Computed values

| Compound | Case | Theory | Remark | Result |
|---|---|---|---|---|
| bare Rh(111) substrate | ordered monolayer of the phosphonic acid C12H24F3O3P (R-PO(OH)2 → RPO3H* + ½ H2, R = 12,12,12-trifluorododecyl), Γ = 4.02 molecules nm⁻², 1/cell | optB88-vdW on rev-vdW-DF2 geometries | not checked against measurements | SAM formation energy per molecule vs the unfunctionalized surface and gas-phase precursor (negative if exothermic) -3.01 eV |
| bare Pt(111) | ordered monolayer of the phosphonic acid C10H6F17O3P (R-PO(OH)2 → RPO3* + H2, R = 1H,1H,2H,2H-perfluorodecyl), 2.5 molecules per nm², 1 per cell | r²SCAN+rVV10 on rev-vdW-DF2 geometries | not checked against measurements | SAM formation energy per molecule vs the unfunctionalized surface and gas-phase precursor (negative if exothermic) -0.76 eV; bare-surface work function Φ0 5.84 eV |
| unpassivated (10-10) face of wurtzite ZnO | ordered monolayer of the phosphonic acid C11H26NO3P (R-PO(OH)2 → RPO3H* + H*, R = 11-aminoundecyl, H* on a surface anion), Γ = 2.98 molecules nm⁻², 1/cell | optB88-vdW on rev-vdW-DF2 geometries | not checked against measurements | SAM formation energy per molecule vs the unfunctionalized surface and gas-phase precursor (negative if exothermic) -4.57 eV |
| bare NiAl(110) | ordered monolayer of the sulfonic acid C4H10O3S (R-SO3H → RSO3* + ½ H2, R = butyl), 3.46 molecules per nm², 2 per cell | optB88-vdW on rev-vdW-DF2 geometries | not checked against measurements | SAM formation energy per molecule vs the unfunctionalized surface and gas-phase precursor (negative if exothermic) -2.43 eV |
| bare Nb(110) | ordered monolayer of the carboxylic acid C7H6O2 (R-COOH → RCOO* + ½ H2, R = phenyl), 5.21 molecules per nm², 2 per cell | optB88-vdW on rev-vdW-DF2 geometries | not checked against measurements; a carboxylate has bent over, and binds through its carbon too | SAM formation energy per molecule vs the unfunctionalized surface and gas-phase precursor (negative if exothermic) -3.17 eV |
| bare Al(111) substrate | ordered monolayer of the carboxylic acid C7HF5O2 (R-COOH → RCOO* + ½ H2, R = pentafluorophenyl), Γ = 4.15 molecules nm⁻², 2/cell | optB88-vdW on rev-vdW-DF2 geometries | not checked against measurements; a thicker slab binds a little more weakly | SAM formation energy per molecule vs the unfunctionalized surface and gas-phase precursor (negative if exothermic) -2.66 eV |
| alpha-phase Al2O3 with a clean exposed (0001) plane | ordered monolayer of the phosphonic acid C7H9O3P (R-PO(OH)2 → RPO3H* + H*, R = benzyl, H* on a surface anion), Γ = 2.56 molecules nm⁻², 1/cell | BEEF-vdW on rev-vdW-DF2 geometries | not checked against measurements; protons moved, so the layer isn't quite the equation's product; includes a rearrangement of the surface | SAM formation energy per molecule vs the unfunctionalized surface and gas-phase precursor (negative if exothermic) -4.30 eV |
| bare WC(0001), ending in W | ordered monolayer of the amine C18H39N (R-NH2 → RNH2*, R = octadecyl), Γ = 3.9 molecules nm⁻², 2/cell | optB88-vdW on rev-vdW-DF2 geometries | not checked against measurements | SAM formation energy per molecule vs the unfunctionalized surface and gas-phase precursor (negative if exothermic) -3.24 eV |
| bare Re(0001) substrate | ordered monolayer of the amine C6H7N (R-NH2 → RNH2*, R = phenyl), Γ = 4.36 molecules nm⁻², 2/cell | r²SCAN+rVV10 on rev-vdW-DF2 geometries | not checked against measurements; not every molecule is bonded to the surface | SAM formation energy per molecule vs the unfunctionalized surface and gas-phase precursor (negative if exothermic) -1.24 eV |
| clean MgO(100) surface | ordered monolayer of the amine C18H39N (R-NH2 → RNH2*, R = octadecyl), Γ = 4.55 molecules nm⁻², 2/cell | r²SCAN+rVV10 on rev-vdW-DF2 geometries | not checked against measurements | SAM formation energy per molecule vs the unfunctionalized surface and gas-phase precursor (negative if exothermic) -2.23 eV |
| bare rutile TiO2(110) | ordered monolayer of the phosphonic acid C12H11O3P (R-PO(OH)2 → RPO3H* + H*, R = biphenyl-4-yl, H* on a surface anion), 3.49 molecules per nm², 2 per cell | optB88-vdW on rev-vdW-DF2 geometries | not checked against measurements; sensitive to the slab's thickness; protons moved, so the layer isn't quite the equation's product | SAM formation energy per molecule vs the unfunctionalized surface and gas-phase precursor (negative if exothermic) -3.40 eV |
| bare Ag(111) | ordered monolayer of the phosphonic acid C4H11O3P (R-PO(OH)2 → RPO3* + H2, R = butyl), 4.63 molecules per nm², 1 per cell | optB88-vdW on rev-vdW-DF2 geometries | not checked against measurements | SAM formation energy per molecule vs the unfunctionalized surface and gas-phase precursor (negative if exothermic) -0.14 eV |
| bare Au(111) substrate | ordered monolayer of the phosphonic acid C4H11O3P (R-PO(OH)2 → RPO3* + H2, R = butyl), Γ = 3.92 molecules nm⁻², 2/cell | rev-vdW-DF2 | not checked against measurements; without the herringbone reconstruction | SAM formation energy per molecule vs the unfunctionalized surface and gas-phase precursor (negative if exothermic) 0.95 eV; energy change per unit area on reaction of the gas with the uncoated surface (negative if energy is released) 3.7 eV/nm²; bare-surface work function Φ0 5.49 eV |
| bare W(110) substrate | ordered monolayer of the thiol C11H25NS (R-SH → RS* + ½ H2, R = 11-aminoundecyl), Γ = 4.72 molecules nm⁻², 1/cell | r²SCAN+rVV10 on rev-vdW-DF2 geometries | not checked against measurements | SAM formation energy per molecule vs the unfunctionalized surface and gas-phase precursor (negative if exothermic) -3.49 eV; bare-surface work function Φ0 5.02 eV |
| uncoated rutile-phase SnO2(110) | ordered monolayer of the phosphonic acid C6H6F9O3P (R-PO(OH)2 → RPO3H* + H*, R = 1H,1H,2H,2H-perfluorohexyl, H* on a surface anion), Γ = 1.86 molecules nm⁻², 2/cell | BEEF-vdW on rev-vdW-DF2 geometries | not checked against measurements; sensitive to the slab's thickness; protons moved, so the layer isn't quite the equation's product | SAM formation energy per molecule vs the unfunctionalized surface and gas-phase precursor (negative if exothermic) -3.67 eV |
| OH-saturated 4H-SiC(0001), each outermost Si carrying one OH | ordered monolayer of the silanetriol C2H8O3Si (O-H* + R-Si(OH)3 → O-Si(OH)2R* + H2O, R = ethyl), Γ = 3.49 molecules nm⁻², 2/cell | rev-vdW-DF2 | not checked against measurements; on the hexagonally stacked one of this polytype's two terraces; the silanes aren't cross-linked | SAM formation energy per molecule vs the unfunctionalized surface and gas-phase precursor (negative if exothermic) -0.68 eV; energy change per unit area on reaction of the gas with the uncoated surface (negative if energy is released) -2.4 eV/nm² |